First-principles data

Ba2ScTaO6 (Pmm2), -3% biaxial strain in the (010) plane, other dimensions held; DFT-PBEsol; average distance from each atom to its closest neighbor 2.125 Å; minimum first-shell coordination distance d_min of O 1.953 Å; largest O–ligand distance in the first coordination shell 2.184 Å
Co6 Mo1 Ta1 (P4/mmm), ε_biax = +4.5% in the (001) plane, all other strains zero; DFT-PBE; average distance from each atom to its closest neighbor 2.591 Å; minimum first-shell coordination distance d_min of Ta 2.651 Å; largest Ta–ligand distance in the first coordination shell 2.667 Å
Sn1 Ta1 Te4 (P-6m2), strained +3% in shear between [11-20] and [0001]; rev-vdW-DF2; average distance from each atom to its closest neighbor 2.942 Å; minimum first-shell coordination distance d_min of Ta 2.809 Å; largest Ta–ligand distance in the first coordination shell 2.814 Å
Ag3 In2 Sn1 (P4/mmm), uniaxial strain ∥ [100]: +2.25%, transverse dimensions constant; DFT-r2SCAN; average distance from each atom to its closest neighbor 3.067 Å; minimum first-shell coordination distance d_min of Ag 3.056 Å; largest Ag–ligand distance in the first coordination shell 3.185 Å
Al1 Ga1 O6 Sc2 (P-6m2), ε_biax = -3% in the (0001) plane, all other strains zero; DFT (LDA); average distance from each atom to its closest neighbor 1.888 Å; minimum first-shell coordination distance d_min of Al 1.809 Å; largest Al–ligand distance in the first coordination shell 1.828 Å
ordered CdS0.5Se0.5 (P-4m2), constrained to the Hg2SSe lattice; DFT-PBEsol; average distance from each atom to its closest neighbor 2.585 Å; average distance from the Cd site to its 4 nearest neighbors 2.606 Å
NbWO5 (Amm2), +2.4% biaxial strain in the (001) plane, other dimensions held; DFT-PBEsol; average distance from each atom to its closest neighbor 1.944 Å; minimum first-shell coordination distance d_min of Nb 1.917 Å; largest Nb–ligand distance in the first coordination shell 2.031 Å
Sn2CO2, sheet, +6% biaxial strain in its plane; DFT-PBEsol; average distance from each atom to its closest neighbor 2.057 Å; vertical distance between the top and bottom atoms 4.073 Å; minimum first-shell coordination distance d_min of Sn 2.029 Å; largest Sn–ligand distance in the first coordination shell 2.167 Å
ordered AlSe0.5S0.5 (P-6m2), constrained to the Ga2SeS lattice; PBE+D3(BJ); average distance from each atom to its closest neighbor 2.392 Å; average distance from the Al site to its 4 nearest neighbors 2.434 Å
ordered Mg0.375Zn0.625O (Cm), uniaxial strain ∥ [100]: -1.5%, transverse dimensions constant; DFT-PBEsol; average distance from each atom to its closest neighbor 1.962 Å; minimum first-shell coordination distance d_min of O 1.952 Å; largest O–ligand distance in the first coordination shell 1.988 Å
ordered Sc0.25Al0.75N (Cm), ε_biax = +2% in the (100) plane, all other strains zero; DFT-r2SCAN; average distance from each atom to its closest neighbor 1.927 Å; minimum first-shell coordination distance d_min of N 1.860 Å; largest N–ligand distance in the first coordination shell 2.154 Å
beta-Si3N4 (P6_3/m), uniaxial strain ∥ [0001]: +1%, transverse dimensions constant; DFT-PBE; average distance from each atom to its closest neighbor 1.747 Å; minimum first-shell coordination distance d_min of Si 1.744 Å; largest Si–ligand distance in the first coordination shell 1.757 Å
Mn1 Pt1 Te2 (Pmma), uniaxial strain ∥ [100]: +2%, transverse dimensions constant; DFT-PBEsol; average distance from each atom to its closest neighbor 2.765 Å; minimum first-shell coordination distance d_min of Mn 2.752 Å; largest Mn–ligand distance in the first coordination shell 2.813 Å
AuGaSe2 (I222), on the lattice of TlGaSe2; DFT-PBE; average distance from each atom to its closest neighbor 2.618 Å; mean radius of the first coordination shell around the gold site 3.217 Å
polarite (BiPd), ε_biax = +1.6% in the (100) plane, all other strains zero; DFT-PBEsol; average distance from each atom to its closest neighbor 2.866 Å; minimum first-shell coordination distance d_min of Bi 2.864 Å; largest Bi–ligand distance in the first coordination shell 3.359 Å
Cr1 Fe1 O4, isolated sheet, uniaxial strain of +3% in the sheet plane, transverse to the shortest primitive vector, no Poisson relaxation; DFT-PBEsol; average distance from each atom to its closest neighbor 1.883 Å; vertical distance between the top and bottom atoms 1.865 Å; minimum first-shell coordination distance d_min of Fe 1.877 Å; largest Fe–ligand distance in the first coordination shell 1.921 Å
Ge1 Sb2 Te4, isolated sheet, uniaxial strain εyy = -1%, y in-plane and ⊥ shortest lattice vector; DFT-r2SCAN; average distance from each atom to its closest neighbor 2.960 Å; vertical distance between the top and bottom atoms 11.16 Å; minimum first-shell coordination distance d_min of Te 2.801 Å; largest Te–ligand distance in the first coordination shell 3.323 Å; transverse in-plane strain ε_trans 0.293 %
wurtzite BeO (P63mc), +1.12% shear strain between [0001] and [11-20]; DFT-PBEsol; average distance from each atom to its closest neighbor 1.643 Å; minimum first-shell coordination distance d_min of Be 1.643 Å; largest Be–ligand distance in the first coordination shell 1.654 Å
hexagonal LaH3O3 (P63/m), on the lattice of PrH3O3; DFT-PBE; average distance from each atom to its closest neighbor 1.199 Å; average distance from the La site to its 15 nearest neighbors 2.693 Å
rutile VO2 (P42/mnm), -1.5% uniaxial strain along [001], other dimensions held; DFT-PBEsol; average distance from each atom to its closest neighbor 1.897 Å; minimum first-shell coordination distance d_min of O 1.897 Å; largest O–ligand distance in the first coordination shell 1.911 Å
Se2 Sn1, isolated sheet, in-plane εxx = εyy = +2%; DFT-PBE; average distance from each atom to its closest neighbor 2.768 Å; vertical distance between the top and bottom atoms 3.143 Å; minimum first-shell coordination distance d_min of Sn 2.768 Å; largest Sn–ligand distance in the first coordination shell 2.768 Å
Al2 Ga4 P3 Sb3 (P-4m2), constrained to the Ga4Al2P3As3 lattice; DFT-PBE; average distance from each atom to its closest neighbor 2.389 Å; average distance from the Sb site to its 4 nearest neighbors 2.534 Å
Nb1 S1 Te3 W1, isolated sheet; DFT-PBEsol; average distance from each atom to its closest neighbor 2.557 Å; vertical distance between the top and bottom atoms 3.772 Å; unit cell dimension a 3.497 Å; b lattice parameter 6.019 Å; average distance from the Nb site to its 6 nearest neighbors 2.671 Å
S2 Se2 Sn1 Zr1, isolated sheet; DFT-PBEsol; average distance from each atom to its closest neighbor 2.608 Å; vertical distance between the top and bottom atoms 3.290 Å; unit cell dimension a 3.658 Å; b lattice parameter 6.500 Å; average distance from the Zr site to its 6 nearest neighbors 2.643 Å
ordered In0.75Ga0.25Sb (Cm), ε_biax = -1.5% in the (001) plane, all other strains zero; DFT-PBE; average distance from each atom to its closest neighbor 2.757 Å; minimum first-shell coordination distance d_min of Sb 2.669 Å; largest Sb–ligand distance in the first coordination shell 2.875 Å
wurtzite AlAs (P6_3mc), ε_biax = +3% in the (0001) plane, all other strains zero; DFT (LDA); average distance from each atom to its closest neighbor 2.479 Å; minimum first-shell coordination distance d_min of As 2.479 Å; largest As–ligand distance in the first coordination shell 2.498 Å
ZrNbN2 (Imma), +1% uniaxial strain along [100], other dimensions held; DFT-r2SCAN; average distance from each atom to its closest neighbor 2.246 Å; minimum first-shell coordination distance d_min of Nb 2.241 Å; largest Nb–ligand distance in the first coordination shell 2.260 Å
S1 Zn1 (P6_3mc), ε_biax = +2% in the (0001) plane, all other strains zero; DFT-PBEsol; average distance from each atom to its closest neighbor 2.341 Å; minimum first-shell coordination distance d_min of S 2.339 Å; largest S–ligand distance in the first coordination shell 2.357 Å
O5 Ta2 (Cmmm); DFT-PBEsol (remark: doubtful); average distance from each atom to its closest neighbor 1.936 Å; shortest interatomic distance involving Ta 1.903 Å
NiAs-type PtSn, uniaxial strain ∥ [0001]: -1.5%, transverse dimensions constant; DFT-r2SCAN; average distance from each atom to its closest neighbor 2.723 Å; minimum first-shell coordination distance d_min of Sn 2.746 Å; largest Sn–ligand distance in the first coordination shell 2.746 Å
C2 Hf4 N3 Ta1 (R-3m), ε_biax = +2.4% in the (0001) plane, all other strains zero; DFT-PBEsol; average distance from each atom to its closest neighbor 2.275 Å; minimum first-shell coordination distance d_min of N 2.273 Å; largest N–ligand distance in the first coordination shell 2.337 Å
Fe3 O5 (Amm2), strained +3% in shear between [010] and [100]; DFT-PBE; average distance from each atom to its closest neighbor 1.882 Å; minimum first-shell coordination distance d_min of O 1.822 Å; largest O–ligand distance in the first coordination shell 2.115 Å